DFT results

1. V at the coincidence interface of Rh(111) with Al-terminated α-Al2O3(0001), most stable site, one solute atom per 0.75 nm², matched at 3:1 surface cells, rotated by 30°, Al2O3 strained by -2.2% and -2.2%: r²SCAN (remark: an idealized interface, with no sites tried inside the Al2O3; the host has moments that may be an artifact) shortest V-Rh distance from the solute 2.58 Å, Bader charge of the V solute 1.32 e, Hirshfeld magnetic moment of the V solute 0.00 μB, Voronoi volume of the V solute 13.0 Å³